Calculated properties

- Cs<sub>2</sub>SnBr<sub>2</sub>I<sub>4</sub> [I4/mmm]: PBE volume 44.5 Å³/atom
- WMo<sub>2</sub>Si<sub>6</sub> [C222]: LDA lattice constant a 4.552 Å, lattice constant b 7.878 Å, lattice constant c 6.541 Å
- ScAlN2 [Pmmn], (010) surface, 10.9 Å film: PBE (remark: doubtful: it includes the strain energy of another functional's geometry) surface energy 0.95 J/m2
- Ge<sub>3</sub>N<sub>4</sub> (germanium nitride) [I-43d], neutral vacancy on the nitrogen sublattice (V<sub>N</sub>), 28-atom supercell: PBE+D3(BJ) net spin moment of the cell 0.927 μB, largest spin moment on one atom 0.197 μB
- MnP-type NiSi [Pnma], (001) surface, 11.0 Å film: optB88-vdW density of states within about 0.2 eV of the Fermi level 0.388 states/eV per atom
- Sn3Ge5 [R3m], neutral F interstitial, 32-atom cell, Ge-rich: PBEsol formation energy -2.23 eV
- Hg<sub>3</sub>Al<sub>2</sub>S<sub>6</sub> [R3], tin substituting for aluminum (Sn<sub>Al</sub>) (site 1 of 2), sublattice concentration 1/6: PET-OMat-S (machine-learned potential) substitution energy 2.09 eV
- tetragonal hafnium oxide, (100)-oriented surface, 7.1 Å thick: HSE03 electron affinity 1.53 eV; vs measured: HfO2 (phase not stated): electron affinity = 2.5 eV
- LiCoAs [P4/nmm], (001)-oriented surface, 18.2 Å thick: PBEsol (remark: doubtful) distance between the film's outermost nuclei 16.02 Å
- TiNiAl<sub>4</sub> [Amm2]: MEAM (force field) volume 15.0 Å³/atom
- ZrSn<sub>3</sub>Si<sub>4</sub>S<sub>2</sub>O<sub>14</sub> [Pm]: MACE-MPA-0 (machine-learned potential) formation energy -2.15 eV/atom
- ScInAl<sub>2</sub>O<sub>6</sub> [R3], neutral aluminum-on-scandium antisite defect (Al<sub>Sc</sub>), pure-element reservoirs, 40-atom supercell: LDA (remark: doubtful: it includes the strain energy of another functional's geometry) formation energy 2.15 eV